Relaxed structures from a DFT study of COOH adsorbed on Ir(111) precovered with 3.1 acac per nm²

They can include metastable forms and reference structures, such as a clean host or a free molecule. Learned potentials proposed many of the starting structures, and made any amorphous part.

A slab (C26H36Ir150O12), relaxed in rev-vdW-DF2 with the first 100 atoms held:
224
Lattice="13.643 0 0 -6.8215 11.8152 0 0 0 30" pbc="T T F"
Ir 1.364 0.788 6
Ir 4.093 0.788 6
Ir 6.821 0.788 6
Ir 9.55 0.788 6
Ir 12.279 0.788 6
Ir 0 3.151 6
Ir 2.729 3.151 6
Ir 5.457 3.151 6
Ir 8.186 3.151 6
Ir 10.914 3.151 6
Ir -1.364 5.514 6
Ir 1.364 5.514 6
Ir 4.093 5.514 6
Ir 6.822 5.514 6
Ir 9.55 5.514 6
Ir -2.729 7.877 6
Ir 0 7.877 6
Ir 2.729 7.877 6
Ir 5.457 7.877 6
Ir 8.186 7.877 6
Ir -4.093 10.24 6
Ir -1.364 10.24 6
Ir 1.364 10.24 6
Ir 4.093 10.24 6
Ir 6.822 10.24 6
Ir 0 0 8.228
Ir 2.729 0 8.228
Ir 5.457 0 8.228
Ir 8.186 0 8.228
Ir 10.914 0 8.228
Ir -1.364 2.363 8.228
Ir 1.364 2.363 8.228
Ir 4.093 2.363 8.228
Ir 6.822 2.363 8.228
Ir 9.55 2.363 8.228
Ir -2.729 4.726 8.228
Ir 0 4.726 8.228
Ir 2.729 4.726 8.228
Ir 5.457 4.726 8.228
Ir 8.186 4.726 8.228
Ir -4.093 7.089 8.228
Ir -1.364 7.089 8.228
Ir 1.364 7.089 8.228
Ir 4.093 7.089 8.228
Ir 6.821 7.089 8.228
Ir -5.457 9.452 8.228
Ir -2.729 9.452 8.228
Ir 0 9.452 8.228
Ir 2.729 9.452 8.228
Ir 5.457 9.452 8.228
Ir 0 1.575 10.456
Ir 2.729 1.575 10.456
Ir 5.457 1.575 10.456
Ir 8.186 1.575 10.456
Ir 10.914 1.575 10.456
Ir -1.364 3.938 10.456
Ir 1.364 3.938 10.456
Ir 4.093 3.938 10.456
Ir 6.822 3.938 10.456
Ir 9.55 3.938 10.456
Ir -2.729 6.301 10.456
Ir 0 6.301 10.456
Ir 2.729 6.301 10.456
Ir 5.457 6.301 10.456
Ir 8.186 6.301 10.456
Ir -4.093 8.665 10.456
Ir -1.364 8.665 10.456
Ir 1.364 8.665 10.456
Ir 4.093 8.665 10.456
Ir 6.821 8.665 10.456
Ir -5.457 11.027 10.456
Ir -2.729 11.027 10.456
Ir 0 11.027 10.456
Ir 2.729 11.027 10.456
Ir 5.457 11.027 10.456
Ir 1.364 0.788 12.684
Ir 4.093 0.788 12.684
Ir 6.821 0.788 12.684
Ir 9.55 0.788 12.684
Ir 12.279 0.788 12.684
Ir 0 3.151 12.684
Ir 2.729 3.151 12.684
Ir 5.457 3.151 12.684
Ir 8.186 3.151 12.684
Ir 10.914 3.151 12.684
Ir -1.364 5.514 12.684
Ir 1.364 5.514 12.684
Ir 4.093 5.514 12.684
Ir 6.822 5.514 12.684
Ir 9.55 5.514 12.684
Ir -2.729 7.877 12.684
Ir 0 7.877 12.684
Ir 2.729 7.877 12.684
Ir 5.457 7.877 12.684
Ir 8.186 7.877 12.684
Ir -4.093 10.24 12.684
Ir -1.364 10.24 12.684
Ir 1.364 10.24 12.684
Ir 4.093 10.24 12.684
Ir 6.822 10.24 12.684
Ir -0.001 0.022 14.904
Ir 2.706 -0.001 14.943
Ir 10.926 0.01 14.903
Ir -1.355 2.364 14.932
Ir 1.361 2.364 14.901
Ir 4.069 2.358 14.927
Ir 6.823 2.379 14.895
Ir 9.565 2.368 14.908
Ir -0.017 4.724 14.899
Ir 2.729 4.742 14.911
Ir 5.437 4.721 14.946
Ir 8.176 4.724 14.934
Ir 10.908 4.713 14.905
Ir -1.363 7.108 14.893
Ir 1.375 7.099 14.898
Ir 4.091 7.091 14.943
Ir 6.809 7.072 14.894
Ir 9.533 7.076 14.887
Ir 2.733 9.445 14.905
Ir -2.725 9.464 14.9
Ir -0.006 9.46 14.928
Ir 5.441 9.454 14.902
Ir 8.175 9.459 14.884
Ir -1.37 11.809 14.901
Ir 1.357 11.809 14.897
Ir 5.487 1.582 17.04
Ir -2.72 6.33 17.042
Ir -0.024 6.301 17.046
Ir -4.111 8.636 17.035
Ir 6.83 8.632 17.029
Ir 2.742 11.056 17.045
Ir 2.75 1.515 17.107
Ir 8.183 1.548 17.058
Ir 10.948 1.552 17.098
Ir -1.365 3.949 17.118
Ir 4.066 3.911 17.121
Ir 6.827 3.905 17.119
Ir 9.559 3.919 17.149
Ir 1.357 3.976 17.069
Ir 2.736 6.315 17.104
Ir 8.232 6.308 17.12
Ir -1.368 8.635 17.118
Ir 1.374 8.674 17.133
Ir 4.112 8.681 17.127
Ir -5.461 10.973 17.106
Ir -2.72 11.01 17.137
Ir 0.034 11.037 17.123
Ir 0.07 1.641 17.242
Ir 5.485 6.29 17.167
Ir 5.484 11.031 17.168
C 6.208 11.042 19.001
O 2.307 1.444 19.089
C 1.37 3.64 19.108
C 1.109 2.113 19.207
O 3.766 3.942 19.246
O 6.651 3.946 19.239
O -6.195 10.833 19.203
O 10.709 1.516 19.281
C 9.681 3.693 19.299
O -1.598 4.211 19.295
C 5.703 6.174 19.284
O 2.383 6.385 19.257
O 8.06 6.666 19.282
C 1.535 8.64 19.262
O -1.667 8.663 19.268
O 3.933 8.855 19.271
C -2.648 10.854 19.307
O -0.253 11.211 19.308
C 9.736 2.258 19.643
H 0.533 4.15 19.595
C 6.881 7.027 19.625
C 1.452 7.197 19.585
C -1.43 11.643 19.55
H 8.795 4.15 19.749
H 0.697 9.185 19.711
C -2.539 9.459 19.724
H -3.539 11.351 19.708
C 2.636 3.964 19.798
C 10.894 4.395 19.765
H 4.802 6.569 19.777
C 2.824 9.115 19.799
H 4.645 11.72 19.806
C 6.073 4.857 19.871
H 5.992 1.838 20.027
O 5.466 11.243 20.099
H 8.283 0.784 20.196
H 4.229 1.514 20.215
C 5.239 1.102 20.334
H -4.07 8.161 20.402
C 0.383 1.761 20.5
H -0.671 2.063 20.454
H 0.186 5.711 20.511
H -0.483 7.375 20.473
H 7.447 8.927 20.466
C 8.767 1.675 20.629
C 0.427 6.775 20.595
C 6.735 8.115 20.645
H 5.716 8.517 20.646
H 0.454 0.693 20.71
H 9.895 6.008 20.714
C -3.422 8.947 20.823
H 7.996 2.395 20.922
C -2.928 5.309 20.941
H 2.1 10.617 21.134
H -2.011 5.861 21.169
C 2.804 9.771 21.151
H 0.856 2.297 21.34
C 2.637 4.181 21.29
H -4.044 9.738 21.258
H 5.401 0.851 21.402
C 6.015 4.683 21.367
H 3.803 10.106 21.449
H 9.333 1.357 21.524
H 3.239 5.065 21.536
H 5.688 3.668 21.627
H 0.837 6.967 21.607
H 6.945 7.681 21.643
H -2.799 8.481 21.605
H 1.625 4.311 21.685
H 3.096 3.304 21.776
H 10.405 4.718 21.821
H 7.038 4.818 21.762
H 5.365 5.425 21.846
H 2.413 9.056 21.897

A slab (C26H36Ir150O12), relaxed in rev-vdW-DF2 with the first 100 atoms held:
224
Lattice="13.643 0 0 -6.8215 11.8152 0 0 0 30" pbc="T T F"
Ir 1.364 0.788 6
Ir 4.093 0.788 6
Ir 6.821 0.788 6
Ir 9.55 0.788 6
Ir 12.279 0.788 6
Ir 0 3.151 6
Ir 2.729 3.151 6
Ir 5.457 3.151 6
Ir 8.186 3.151 6
Ir 10.914 3.151 6
Ir -1.364 5.514 6
Ir 1.364 5.514 6
Ir 4.093 5.514 6
Ir 6.822 5.514 6
Ir 9.55 5.514 6
Ir -2.729 7.877 6
Ir 0 7.877 6
Ir 2.729 7.877 6
Ir 5.457 7.877 6
Ir 8.186 7.877 6
Ir -4.093 10.24 6
Ir -1.364 10.24 6
Ir 1.364 10.24 6
Ir 4.093 10.24 6
Ir 6.822 10.24 6
Ir 0 0 8.228
Ir 2.729 0 8.228
Ir 5.457 0 8.228
Ir 8.186 0 8.228
Ir 10.914 0 8.228
Ir -1.364 2.363 8.228
Ir 1.364 2.363 8.228
Ir 4.093 2.363 8.228
Ir 6.822 2.363 8.228
Ir 9.55 2.363 8.228
Ir -2.729 4.726 8.228
Ir 0 4.726 8.228
Ir 2.729 4.726 8.228
Ir 5.457 4.726 8.228
Ir 8.186 4.726 8.228
Ir -4.093 7.089 8.228
Ir -1.364 7.089 8.228
Ir 1.364 7.089 8.228
Ir 4.093 7.089 8.228
Ir 6.821 7.089 8.228
Ir -5.457 9.452 8.228
Ir -2.729 9.452 8.228
Ir 0 9.452 8.228
Ir 2.729 9.452 8.228
Ir 5.457 9.452 8.228
Ir 0 1.575 10.456
Ir 2.729 1.575 10.456
Ir 5.457 1.575 10.456
Ir 8.186 1.575 10.456
Ir 10.914 1.575 10.456
Ir -1.364 3.938 10.456
Ir 1.364 3.938 10.456
Ir 4.093 3.938 10.456
Ir 6.822 3.938 10.456
Ir 9.55 3.938 10.456
Ir -2.729 6.301 10.456
Ir 0 6.301 10.456
Ir 2.729 6.301 10.456
Ir 5.457 6.301 10.456
Ir 8.186 6.301 10.456
Ir -4.093 8.665 10.456
Ir -1.364 8.665 10.456
Ir 1.364 8.665 10.456
Ir 4.093 8.665 10.456
Ir 6.821 8.665 10.456
Ir -5.457 11.027 10.456
Ir -2.729 11.027 10.456
Ir 0 11.027 10.456
Ir 2.729 11.027 10.456
Ir 5.457 11.027 10.456
Ir 1.364 0.788 12.684
Ir 4.093 0.788 12.684
Ir 6.821 0.788 12.684
Ir 9.55 0.788 12.684
Ir 12.279 0.788 12.684
Ir 0 3.151 12.684
Ir 2.729 3.151 12.684
Ir 5.457 3.151 12.684
Ir 8.186 3.151 12.684
Ir 10.914 3.151 12.684
Ir -1.364 5.514 12.684
Ir 1.364 5.514 12.684
Ir 4.093 5.514 12.684
Ir 6.822 5.514 12.684
Ir 9.55 5.514 12.684
Ir -2.729 7.877 12.684
Ir 0 7.877 12.684
Ir 2.729 7.877 12.684
Ir 5.457 7.877 12.684
Ir 8.186 7.877 12.684
Ir -4.093 10.24 12.684
Ir -1.364 10.24 12.684
Ir 1.364 10.24 12.684
Ir 4.093 10.24 12.684
Ir 6.822 10.24 12.684
Ir 2.723 0.011 14.944
Ir 10.915 0.009 14.922
Ir 1.353 2.354 14.898
Ir 4.073 2.375 14.908
Ir 6.824 2.371 14.866
Ir 9.563 2.373 14.902
Ir 12.267 2.373 14.918
Ir -2.728 4.724 14.905
Ir 0 4.715 14.907
Ir 2.72 4.717 14.932
Ir 5.457 4.736 14.905
Ir 8.195 4.756 14.921
Ir -1.354 7.11 14.909
Ir 1.377 7.096 14.915
Ir 4.084 7.07 14.921
Ir 6.81 7.09 14.905
Ir 9.543 7.094 14.882
Ir 0.01 9.448 14.94
Ir 2.736 9.448 14.9
Ir 5.457 9.434 14.941
Ir -5.461 9.48 14.908
Ir -2.719 9.468 14.9
Ir -1.363 11.807 14.898
Ir 1.361 11.804 14.902
Ir 6.8 11.795 14.933
Ir 5.497 1.608 17.031
Ir 8.158 1.583 17.041
Ir 6.857 3.91 17.044
Ir -4.054 8.665 17.023
Ir -0.023 1.559 17.079
Ir 2.795 1.59 17.099
Ir 10.913 1.583 17.112
Ir 4.117 3.93 17.102
Ir -1.343 3.962 17.096
Ir 2.655 6.245 17.096
Ir -2.725 6.336 17.052
Ir -0.006 6.29 17.058
Ir 8.203 6.298 17.114
Ir -1.331 8.637 17.145
Ir 4.114 8.614 17.077
Ir -5.455 11.038 17.131
Ir -2.706 11.018 17.128
Ir 0.016 11.045 17.11
Ir 2.723 11.041 17.104
Ir 5.432 10.991 17.119
Ir 1.347 3.857 17.222
Ir 9.544 3.943 17.159
Ir 5.445 6.287 17.161
Ir 1.437 8.684 17.224
Ir 6.877 8.653 17.198
C 7.418 8.13 19.02
C 0.261 1.746 19.13
O 2.616 1.978 19.073
O 2.587 6.248 19.13
C 2.739 10.555 19.13
C 1.46 2.74 19.162
O 4.448 4.027 19.203
O -1.518 4.183 19.241
O 8.037 7.036 19.23
C 2.295 9.063 19.162
O -5.631 11.322 19.249
O 10.666 1.635 19.279
C 9.737 3.858 19.316
C 5.015 6.371 19.266
O 3.615 8.369 19.259
O -1.698 8.712 19.289
O 5.152 10.869 19.272
C -2.57 10.972 19.261
O -0.199 11.434 19.29
H -0.612 2.187 19.63
C -2.661 4.614 19.585
C 5.237 4.964 19.572
C 3.625 6.871 19.686
H 1.968 11.14 19.655
H -3.454 11.449 19.699
C -1.369 11.754 19.653
C 0.681 0.506 19.816
C 9.854 2.466 19.773
H 8.888 4.363 19.785
H 5.749 6.974 19.801
C -2.428 9.597 19.798
C 4.037 10.737 19.837
H 6.648 9.638 19.852
O 7.113 8.817 20.144
H 0.45 9.395 20.136
H 4.535 1.781 20.22
H 6.791 3.619 20.156
H 2.314 4.388 20.242
H 0.971 7.697 20.219
C 1.482 3.687 20.343
H -1.867 6.457 20.33
C 1.315 8.738 20.272
H 0.542 4.252 20.398
H -3.668 6.352 20.362
C 6.346 4.561 20.503
C -2.728 5.799 20.501
C 5.255 1.052 20.634
H 8.327 1.247 20.63
H 7.104 5.35 20.587
H -4.226 9.167 20.846
H 6.204 1.548 20.862
C 9.058 2.003 20.964
C -3.151 9.283 21.075
C 3.554 6.821 21.221
C 0.624 0.447 21.317
H 1.612 3.109 21.28
H 1.742 8.939 21.271
C 4.072 10.706 21.343
H 8.531 2.824 21.463
H 5.906 4.382 21.502
H -2.7 5.43 21.545
H 3.769 5.789 21.535
H -2.778 8.357 21.526
H 4.811 0.654 21.564
H 2.561 7.079 21.598
H 1.556 0.9 21.7
H -0.212 1.038 21.712
H 9.731 1.509 21.681
H 4.31 7.482 21.666
H 4.635 9.816 21.666
H -6.244 11.224 21.674
H 4.609 11.591 21.714
H -3.065 10.119 21.787
H 3.067 10.673 21.779

A slab (C26H36Ir150O12), relaxed in rev-vdW-DF2 with the first 100 atoms held:
224
Lattice="13.643 0 0 -6.8215 11.8152 0 0 0 30" pbc="T T F"
Ir 1.364 0.788 6
Ir 4.093 0.788 6
Ir 6.821 0.788 6
Ir 9.55 0.788 6
Ir 12.279 0.788 6
Ir 0 3.151 6
Ir 2.729 3.151 6
Ir 5.457 3.151 6
Ir 8.186 3.151 6
Ir 10.914 3.151 6
Ir -1.364 5.514 6
Ir 1.364 5.514 6
Ir 4.093 5.514 6
Ir 6.822 5.514 6
Ir 9.55 5.514 6
Ir -2.729 7.877 6
Ir 0 7.877 6
Ir 2.729 7.877 6
Ir 5.457 7.877 6
Ir 8.186 7.877 6
Ir -4.093 10.24 6
Ir -1.364 10.24 6
Ir 1.364 10.24 6
Ir 4.093 10.24 6
Ir 6.822 10.24 6
Ir 0 0 8.228
Ir 2.729 0 8.228
Ir 5.457 0 8.228
Ir 8.186 0 8.228
Ir 10.914 0 8.228
Ir -1.364 2.363 8.228
Ir 1.364 2.363 8.228
Ir 4.093 2.363 8.228
Ir 6.822 2.363 8.228
Ir 9.55 2.363 8.228
Ir -2.729 4.726 8.228
Ir 0 4.726 8.228
Ir 2.729 4.726 8.228
Ir 5.457 4.726 8.228
Ir 8.186 4.726 8.228
Ir -4.093 7.089 8.228
Ir -1.364 7.089 8.228
Ir 1.364 7.089 8.228
Ir 4.093 7.089 8.228
Ir 6.821 7.089 8.228
Ir -5.457 9.452 8.228
Ir -2.729 9.452 8.228
Ir 0 9.452 8.228
Ir 2.729 9.452 8.228
Ir 5.457 9.452 8.228
Ir 0 1.575 10.456
Ir 2.729 1.575 10.456
Ir 5.457 1.575 10.456
Ir 8.186 1.575 10.456
Ir 10.914 1.575 10.456
Ir -1.364 3.938 10.456
Ir 1.364 3.938 10.456
Ir 4.093 3.938 10.456
Ir 6.822 3.938 10.456
Ir 9.55 3.938 10.456
Ir -2.729 6.301 10.456
Ir 0 6.301 10.456
Ir 2.729 6.301 10.456
Ir 5.457 6.301 10.456
Ir 8.186 6.301 10.456
Ir -4.093 8.665 10.456
Ir -1.364 8.665 10.456
Ir 1.364 8.665 10.456
Ir 4.093 8.665 10.456
Ir 6.821 8.665 10.456
Ir -5.457 11.027 10.456
Ir -2.729 11.027 10.456
Ir 0 11.027 10.456
Ir 2.729 11.027 10.456
Ir 5.457 11.027 10.456
Ir 1.364 0.788 12.684
Ir 4.093 0.788 12.684
Ir 6.821 0.788 12.684
Ir 9.55 0.788 12.684
Ir 12.279 0.788 12.684
Ir 0 3.151 12.684
Ir 2.729 3.151 12.684
Ir 5.457 3.151 12.684
Ir 8.186 3.151 12.684
Ir 10.914 3.151 12.684
Ir -1.364 5.514 12.684
Ir 1.364 5.514 12.684
Ir 4.093 5.514 12.684
Ir 6.822 5.514 12.684
Ir 9.55 5.514 12.684
Ir -2.729 7.877 12.684
Ir 0 7.877 12.684
Ir 2.729 7.877 12.684
Ir 5.457 7.877 12.684
Ir 8.186 7.877 12.684
Ir -4.093 10.24 12.684
Ir -1.364 10.24 12.684
Ir 1.364 10.24 12.684
Ir 4.093 10.24 12.684
Ir 6.822 10.24 12.684
Ir 0.012 0.005 14.906
Ir 2.725 0.01 14.91
Ir 5.462 0.017 14.886
Ir 8.176 0.013 14.876
Ir 1.374 2.347 14.947
Ir -1.353 2.369 14.905
Ir 4.096 2.371 14.912
Ir 6.819 2.366 14.918
Ir 9.548 2.361 14.883
Ir 0.015 4.726 14.934
Ir 2.724 4.731 14.941
Ir 5.453 4.723 14.894
Ir 8.189 4.716 14.923
Ir 10.911 4.723 14.943
Ir -4.084 7.089 14.91
Ir -1.348 7.077 14.94
Ir 1.369 7.095 14.91
Ir 4.079 7.1 14.905
Ir 6.832 7.082 14.929
Ir -2.722 9.44 14.907
Ir 2.723 9.45 14.888
Ir 5.454 9.441 14.919
Ir -5.457 9.454 14.923
Ir -0.015 9.451 14.935
Ir 4.094 11.809 14.858
Ir 10.921 1.524 17.036
Ir 5.42 6.309 17.046
Ir -2.696 11.025 17.037
Ir 2.724 11.06 17.036
Ir 5.426 11.053 17.041
Ir 2.743 1.515 17.099
Ir -1.375 3.941 17.094
Ir 1.374 3.914 17.112
Ir 9.556 3.918 17.089
Ir 4.115 3.972 17.136
Ir 6.807 3.955 17.089
Ir -2.745 6.314 17.142
Ir 0.026 6.278 17.106
Ir 8.186 6.306 17.11
Ir -4.099 8.687 17.085
Ir -1.359 8.678 17.131
Ir 1.379 8.726 17.106
Ir 4.098 8.675 17.12
Ir 6.81 8.651 17.108
Ir 0.003 11.066 17.074
Ir -0.037 1.565 17.177
Ir 5.431 1.556 17.192
Ir 8.196 1.572 17.204
Ir 2.717 6.33 17.227
Ir -5.479 11.014 17.16
C 8.76 2.153 19.001
O 3.283 1.386 19.071
C 4.569 1.907 19.125
O 0.513 6.249 19.079
O 9.302 3.281 19.194
C 4.434 3.469 19.18
O 1.437 3.651 19.213
O -1.544 3.772 19.202
O 6.721 4.127 19.177
O 8.404 6.313 19.192
C -2.81 6.414 19.243
C 1.79 6.784 19.152
C 1.633 8.328 19.168
O -1.383 8.385 19.243
O 6.716 8.817 19.228
O -4.019 8.876 19.213
O 3.935 8.984 19.236
C -0.138 1.832 19.297
C -5.494 10.757 19.298
H -2.44 5.418 19.584
C -1.298 2.654 19.735
H 0.705 8.593 19.688
C 2.755 9.077 19.693
C -4.296 10.001 19.717
H 8.216 0.55 19.768
H -0.195 0.884 19.841
C 0.987 2.66 19.832
H 3.532 3.709 19.751
C 5.604 4.099 19.763
C 7.024 9.905 19.775
H -5.477 11.72 19.813
C 9.452 6.444 19.854
C -1.853 7.406 19.858
H 5.488 0.214 20.105
O 8.617 1.381 20.109
C 5.343 1.29 20.28
H 6.325 1.76 20.398
H 2.565 5.184 20.383
C 2.539 6.276 20.375
H 3.562 6.673 20.39
H 11.03 1.325 20.762
H 5.563 11.033 20.832
C 2.564 9.944 20.909
H -2.499 10.08 20.897
C -3.534 10.447 20.931
H 3.229 10.817 20.88
C 11.584 2.256 20.964
H 5.661 5.793 21.048
H 1.517 10.268 21
H -3.542 11.54 21.002
C 5.595 4.696 21.144
C 6.318 10.259 21.053
H 4.779 1.427 21.225
H 10.852 3.025 21.234
C 1.439 2.466 21.257
C 9.243 6.5 21.345
H 2.009 6.613 21.29
C -1.374 7.238 21.28
H 2.48 2.789 21.378
H -0.365 7.658 21.371
H 5.789 9.381 21.444
H 1.342 1.417 21.57
H -1.357 6.178 21.566
H 8.198 6.253 21.565
H 4.688 4.442 21.706
H 6.489 4.356 21.688
H -4.191 7.515 21.716
H 12.271 2.055 21.803
H 2.807 9.353 21.81
H -4.024 10.04 21.836
H 7.009 10.67 21.805
H 0.808 3.08 21.924
H 9.912 5.803 21.869
H -2.034 7.778 21.977

A slab (C26H36Ir150O12), relaxed in rev-vdW-DF2 with the first 100 atoms held:
224
Lattice="13.643 0 0 -6.8215 11.8152 0 0 0 30" pbc="T T F"
Ir 1.364 0.788 6
Ir 4.093 0.788 6
Ir 6.821 0.788 6
Ir 9.55 0.788 6
Ir 12.279 0.788 6
Ir 0 3.151 6
Ir 2.729 3.151 6
Ir 5.457 3.151 6
Ir 8.186 3.151 6
Ir 10.914 3.151 6
Ir -1.364 5.514 6
Ir 1.364 5.514 6
Ir 4.093 5.514 6
Ir 6.822 5.514 6
Ir 9.55 5.514 6
Ir -2.729 7.877 6
Ir 0 7.877 6
Ir 2.729 7.877 6
Ir 5.457 7.877 6
Ir 8.186 7.877 6
Ir -4.093 10.24 6
Ir -1.364 10.24 6
Ir 1.364 10.24 6
Ir 4.093 10.24 6
Ir 6.822 10.24 6
Ir 0 0 8.228
Ir 2.729 0 8.228
Ir 5.457 0 8.228
Ir 8.186 0 8.228
Ir 10.914 0 8.228
Ir -1.364 2.363 8.228
Ir 1.364 2.363 8.228
Ir 4.093 2.363 8.228
Ir 6.822 2.363 8.228
Ir 9.55 2.363 8.228
Ir -2.729 4.726 8.228
Ir 0 4.726 8.228
Ir 2.729 4.726 8.228
Ir 5.457 4.726 8.228
Ir 8.186 4.726 8.228
Ir -4.093 7.089 8.228
Ir -1.364 7.089 8.228
Ir 1.364 7.089 8.228
Ir 4.093 7.089 8.228
Ir 6.821 7.089 8.228
Ir -5.457 9.452 8.228
Ir -2.729 9.452 8.228
Ir 0 9.452 8.228
Ir 2.729 9.452 8.228
Ir 5.457 9.452 8.228
Ir 0 1.575 10.456
Ir 2.729 1.575 10.456
Ir 5.457 1.575 10.456
Ir 8.186 1.575 10.456
Ir 10.914 1.575 10.456
Ir -1.364 3.938 10.456
Ir 1.364 3.938 10.456
Ir 4.093 3.938 10.456
Ir 6.822 3.938 10.456
Ir 9.55 3.938 10.456
Ir -2.729 6.301 10.456
Ir 0 6.301 10.456
Ir 2.729 6.301 10.456
Ir 5.457 6.301 10.456
Ir 8.186 6.301 10.456
Ir -4.093 8.665 10.456
Ir -1.364 8.665 10.456
Ir 1.364 8.665 10.456
Ir 4.093 8.665 10.456
Ir 6.821 8.665 10.456
Ir -5.457 11.027 10.456
Ir -2.729 11.027 10.456
Ir 0 11.027 10.456
Ir 2.729 11.027 10.456
Ir 5.457 11.027 10.456
Ir 1.364 0.788 12.684
Ir 4.093 0.788 12.684
Ir 6.821 0.788 12.684
Ir 9.55 0.788 12.684
Ir 12.279 0.788 12.684
Ir 0 3.151 12.684
Ir 2.729 3.151 12.684
Ir 5.457 3.151 12.684
Ir 8.186 3.151 12.684
Ir 10.914 3.151 12.684
Ir -1.364 5.514 12.684
Ir 1.364 5.514 12.684
Ir 4.093 5.514 12.684
Ir 6.822 5.514 12.684
Ir 9.55 5.514 12.684
Ir -2.729 7.877 12.684
Ir 0 7.877 12.684
Ir 2.729 7.877 12.684
Ir 5.457 7.877 12.684
Ir 8.186 7.877 12.684
Ir -4.093 10.24 12.684
Ir -1.364 10.24 12.684
Ir 1.364 10.24 12.684
Ir 4.093 10.24 12.684
Ir 6.822 10.24 12.684
Ir 0.001 0.015 14.906
Ir 10.928 0.011 14.906
Ir -1.354 2.36 14.927
Ir 1.361 2.361 14.901
Ir 4.067 2.356 14.925
Ir 6.823 2.392 14.904
Ir 9.566 2.371 14.91
Ir -0.017 4.724 14.896
Ir 2.726 4.743 14.907
Ir 5.434 4.713 14.927
Ir 8.181 4.731 14.941
Ir 10.912 4.714 14.906
Ir -1.362 7.113 14.893
Ir 1.374 7.103 14.893
Ir 4.083 7.104 14.925
Ir 6.808 7.084 14.897
Ir 9.528 7.081 14.884
Ir 2.735 9.449 14.905
Ir 5.456 9.45 14.923
Ir -2.732 9.465 14.907
Ir -0.007 9.465 14.928
Ir 8.157 9.451 14.906
Ir -4.117 11.809 14.949
Ir -1.37 11.812 14.902
Ir 1.357 11.814 14.895
Ir 5.486 1.591 17.045
Ir -2.707 6.335 17.037
Ir -0.022 6.305 17.039
Ir -4.094 8.647 17.033
Ir 2.739 11.062 17.044
Ir 2.747 1.513 17.11
Ir 8.178 1.555 17.052
Ir 10.95 1.552 17.105
Ir -1.353 3.942 17.103
Ir 4.066 3.908 17.116
Ir 6.819 3.918 17.13
Ir 1.359 3.982 17.069
Ir 2.729 6.32 17.099
Ir 5.445 6.275 17.081
Ir 8.261 6.308 17.095
Ir -1.363 8.641 17.128
Ir 1.372 8.676 17.134
Ir 4.102 8.688 17.119
Ir -5.465 10.968 17.114
Ir -2.715 11.015 17.146
Ir 0.038 11.044 17.121
Ir 0.071 1.647 17.237
Ir 9.562 3.916 17.155
Ir 6.831 8.546 17.228
Ir 5.487 11.027 17.16
C 6.22 11.113 18.99
O 2.315 1.463 19.094
C 1.395 3.663 19.111
C 5.755 6.422 19.131
O 8.122 6.734 19.087
C 1.125 2.141 19.221
O 3.796 3.968 19.226
O 6.664 4.172 19.239
C 6.934 7.444 19.183
O -6.173 10.952 19.18
O 10.694 1.52 19.29
C 9.688 3.698 19.341
O -1.574 4.106 19.27
O 2.385 6.392 19.26
C 1.533 8.644 19.264
O -1.639 8.691 19.286
O 3.931 8.892 19.259
C -2.618 10.886 19.305
O -0.227 11.264 19.301
C -1.406 11.701 19.537
H 0.566 4.187 19.599
C 10.9 4.483 19.597
H 4.874 6.843 19.639
C 1.484 7.211 19.634
C 9.759 2.283 19.695
H 0.696 9.188 19.715
H -3.508 11.372 19.722
C 2.674 3.974 19.79
H 8.807 4.181 19.769
C 6.176 5.175 19.812
C 2.821 9.148 19.787
C -2.443 9.517 19.797
H 4.653 11.774 19.806
H 6.003 1.91 20.009
H -2.186 6.492 20.081
O 5.486 11.31 20.09
H 8.255 0.865 20.236
H 4.244 1.565 20.198
C 5.258 1.163 20.315
C -2.874 5.716 20.441
H 9.74 6.094 20.429
C 6.927 8.328 20.414
H 7.701 9.098 20.353
C 0.397 1.802 20.516
H -0.658 2.099 20.46
H 5.956 8.821 20.536
H 0.151 5.773 20.553
H 0.476 0.739 20.745
C 8.792 1.715 20.691
C 0.523 6.793 20.71
H -3.96 8.37 20.736
H -0.321 7.489 20.759
H 8.066 2.461 21.032
C -3.179 9.088 21.034
C 2.798 9.831 21.125
H 2.097 10.679 21.086
H 0.861 2.361 21.346
C 2.708 4.155 21.286
C 6.162 5.108 21.316
H 7.123 7.704 21.307
H 5.423 0.919 21.384
H 3.798 10.169 21.419
H 3.39 4.975 21.545
H -2.591 5.449 21.478
H -3.653 9.933 21.546
H 9.363 1.334 21.556
H 3.099 3.228 21.74
H 5.912 4.092 21.652
H 1.715 4.354 21.701
H 7.181 5.346 21.67
H 1.058 6.821 21.679
H -2.492 8.563 21.715
H 5.474 5.84 21.756
H 2.403 9.134 21.885
